| compound | space group | case | measured | theory | result |
|---|---|---|---|---|---|
| ZrO2(100) surface | P42/nmc, no. 137 | 5.4 Å thin film | ZrO2 (tetragonal, P42/nmc): mean surface energy 0.9 J/m² (nanostructure, surface enthalpy, nanocrystalline samples, area from XRD crystallite size, oxide melt solution calorimetry) | CHGNet 0.3.0 (machine-learned potential) | surface energy σ 1.28 J m-2 |
| CsRbSb4S8 | P1 | - | - | PBE | electron effective mass m* 0.80 m0 |